Simulation summary

ordered Mo0.5W0.5Pt4 (space group #83); r²SCAN; density: 20.10 g/cm³; mean distance to the nearest neighbour: 2.741 Å; lattice constant a: 6.241 Å; lattice constant c: 3.903 Å; mean distance from Mo to its 12 nearest neighbours: 2.772 Å; mean distance from W to its 12 nearest neighbours: 2.764 Å
Cd4SnTe5 (space group #71); r²SCAN; density: 6.969 g/cm³; mean distance to the nearest neighbour: 3.041 Å; lattice constant a: 4.336 Å; lattice constant b: 6.128 Å; lattice constant c: 21.64 Å; mean distance from the Cd site to its 6 nearest neighbours: 3.056 Å
Zr2AuCu (space group Cmmm); r²SCAN; density: 9.950 g/cm³; mean distance to the nearest neighbour: 2.876 Å; lattice constant a: 5.752 Å; lattice constant b: 7.892 Å; lattice constant c: 3.257 Å; mean distance from the Cu site to its 12 nearest neighbours: 2.979 Å
Al3GaN2As2 (space group #35); GGA-PBEsol; density: 4.317 g/cm³; mean distance to the nearest neighbour: 2.085 Å; lattice constant a: 6.960 Å; lattice constant b: 7.178 Å; lattice constant c: 5.060 Å; mean distance from the Al site to its first shell of neighbours: 2.069 Å
Zn2PS4 (space group #121); r²SCAN; density: 3.352 g/cm³; mean distance to the nearest neighbour: 2.243 Å; lattice constant c: 9.801 Å
PtIr2 (space group #164); GGA-PBEsol; density: 22.28 g/cm³; mean distance to the nearest neighbour: 2.687 Å; lattice constant a: 2.731 Å; lattice constant c: 6.686 Å; mean distance from the Pt site to its 12 nearest neighbours: 2.747 Å
Fe6Al3VSi2 (space group #65); r²SCAN; density: 6.605 g/cm³; mean distance to the nearest neighbour: 2.392 Å; lattice constant a: 3.944 Å; lattice constant b: 11.83 Å; lattice constant c: 5.638 Å; mean distance from Si to its 8 nearest neighbours: 2.379 Å
Ag2ZrTeO6 (space group #146); HSE06; density: 6.203 g/cm³; mean distance to the nearest neighbour: 2.037 Å; lattice constant a: 5.464 Å; lattice constant c: 16.48 Å; mean distance from the Zr site to its 6 nearest neighbours: 2.107 Å
rock-salt NaCl; r²SCAN; density: 2.227 g/cm³; mean distance to the nearest neighbour: 2.793 Å; lattice constant a: 5.586 Å; mean distance from Cl to its 6 nearest neighbours: 2.793 Å [measured: density = 2.16 g/cm³ (halite, 298 K), a = 5.58 Å (rock-salt, extrapolated to 0 K)]
HgPb2I2Cl2 (space group Cm); r²SCAN; density: 5.641 g/cm³; mean distance to the nearest neighbour: 3.030 Å; lattice constant b: 4.517 Å; lattice constant c: 8.113 Å; β of the conventional cell: 114.9 °; mean distance from Cl to its 3 nearest neighbours: 2.946 Å
Mg5S4Te (space group I-4m2); GGA-PBEsol; density: 2.565 g/cm³; mean distance to the nearest neighbour: 2.490 Å; lattice constant a: 4.134 Å; lattice constant c: 28.60 Å; mean distance from the Mg site to its 4 nearest neighbours: 2.517 Å
IrSn2 (space group #136); r²SCAN; density: 9.599 g/cm³; mean distance to the nearest neighbour: 2.604 Å; lattice constant a: 6.241 Å; lattice constant c: 3.816 Å; shortest distance from Ir to another atom: 2.604 Å
Sc4Fe3RuIn4 (space group Imm2); GGA-PBEsol; density: 7.263 g/cm³; mean distance to the nearest neighbour: 2.716 Å; lattice constant a: 4.668 Å; lattice constant b: 9.338 Å; lattice constant c: 9.523 Å; mean distance from Ru to its 14 nearest neighbours: 2.991 Å
Ti2BiSbAs2 (space group Cm); r²SCAN; density: 7.998 g/cm³; mean distance to the nearest neighbour: 2.745 Å; mean distance from Sb to its 5 nearest neighbours: 2.840 Å; mean distance from As to its 5 nearest neighbours: 2.793 Å
Mg2CdO3 (space group #139); GGA-PBEsol; density: 5.315 g/cm³; mean distance to the nearest neighbour: 2.109 Å; lattice constant a: 3.146 Å; lattice constant c: 13.20 Å; mean distance from the Cd site to its 6 nearest neighbours: 2.252 Å
bismuth antimonate (space group #36); r²SCAN; density: 8.190 g/cm³; mean distance to the nearest neighbour: 2.008 Å; lattice constant a: 3.953 Å; lattice constant b: 14.82 Å; lattice constant c: 5.466 Å; mean distance from the Sb site to its 6 nearest neighbours: 1.981 Å
Ba4AsBiO (space group I4mm); r²SCAN; density: 5.634 g/cm³; mean distance to the nearest neighbour: 2.937 Å; lattice constant a: 5.201 Å; lattice constant c: 18.51 Å; mean distance from the As site to its 9 nearest neighbours: 3.575 Å
Hf2WN3 (space group #71); r²SCAN; density: 14.52 g/cm³; mean distance to the nearest neighbour: 2.205 Å; lattice constant a: 3.127 Å; lattice constant b: 4.462 Å; lattice constant c: 9.555 Å; mean distance from the W site to its 6 nearest neighbours: 2.257 Å
Cu2GaAlO4 (space group #82); r²SCAN; density: 5.279 g/cm³; mean distance to the nearest neighbour: 1.863 Å; lattice constant a: 4.597 Å; lattice constant c: 8.567 Å; mean distance from Cu to its 4 nearest neighbours: 2.107 Å
ScAl2F9 (space group #164); r²SCAN; density: 2.854 g/cm³; mean distance to the nearest neighbour: 1.818 Å; lattice constant a: 5.269 Å; lattice constant c: 6.531 Å; mean distance from Al to its 6 nearest neighbours: 1.807 Å; mean distance from Sc to its 6 nearest neighbours: 1.999 Å
Ti2TaAl3 (space group #164); r²SCAN; density: 6.085 g/cm³; mean distance to the nearest neighbour: 2.669 Å; lattice constant a: 4.526 Å; lattice constant c: 5.501 Å; mean distance from the Ta site to its 14 nearest neighbours: 2.905 Å
AgAu5Ga2 (space group #139); r²SCAN; density: 14.86 g/cm³; mean distance to the nearest neighbour: 2.822 Å; lattice constant a: 6.688 Å; lattice constant c: 6.159 Å; mean distance from the Ga site to its 12 nearest neighbours: 2.952 Å
ZnSiAsSb (space group #9); r²SCAN; density: 4.955 g/cm³; mean distance to the nearest neighbour: 2.450 Å; lattice constant a: 8.258 Å; lattice constant b: 8.260 Å; lattice constant c: 6.990 Å; β of the conventional cell: 125.3 °
In2SnPb (space group F222); GGA-PBEsol; density: 8.509 g/cm³; mean distance to the nearest neighbour: 3.342 Å; mean distance from Sn to its 12 nearest neighbours: 3.374 Å; mean distance from Pb to its 12 nearest neighbours: 3.374 Å
SrScGa (space group #129); GGA-PBEsol; density: 4.046 g/cm³; mean distance to the nearest neighbour: 2.924 Å; lattice constant a: 4.798 Å; lattice constant c: 7.213 Å; mean distance from the Ga site to its 4 nearest neighbours: 2.789 Å
In2GaPAs2 (space group #156); r²SCAN; density: 5.178 g/cm³; mean distance to the nearest neighbour: 2.513 Å; lattice constant a: 4.168 Å; lattice constant c: 10.24 Å; mean distance from the As site to its 4 nearest neighbours: 2.556 Å
ScV5 (space group Cmmm); r²SCAN; density: 5.623 g/cm³; mean distance to the nearest neighbour: 2.565 Å; lattice constant a: 4.398 Å; lattice constant b: 9.286 Å; lattice constant c: 4.333 Å; mean distance from the V site to its first shell of neighbours: 2.794 Å
Si4GePd3 (space group #146); r²SCAN; density: 6.861 g/cm³; mean distance to the nearest neighbour: 2.510 Å; lattice constant a: 7.577 Å; lattice constant c: 7.362 Å; mean distance from the Pd site to its 4 nearest neighbours: 2.524 Å
Ti2GaN (space group #160); r²SCAN; density: 5.771 g/cm³; mean distance to the nearest neighbour: 2.249 Å; lattice constant a: 2.985 Å; lattice constant c: 20.08 Å; shortest distance from Ga to another atom: 2.773 Å [measured: Ti2GaN (hexagonal, P63/mmc): density = 5.73 g/cm³ (from lattice parameters)]
Ag2ZnSiTe4 (space group #121); HSE06; density: 5.635 g/cm³; mean distance to the nearest neighbour: 2.620 Å; lattice constant a: 6.102 Å; lattice constant c: 12.97 Å; mean distance from Ag to its 4 nearest neighbours: 2.779 Å
CdHg2Zn2S5 (space group #160); r²SCAN; density: 5.766 g/cm³; mean distance to the nearest neighbour: 2.419 Å; lattice constant a: 4.009 Å; lattice constant c: 49.94 Å; mean distance from the S site to its 4 nearest neighbours: 2.474 Å
RuAg (space group #156); r²SCAN; density: 11.26 g/cm³; mean distance to the nearest neighbour: 2.677 Å; lattice constant a: 2.748 Å; lattice constant c: 14.13 Å; mean distance from the Ag site to its 12 nearest neighbours: 2.829 Å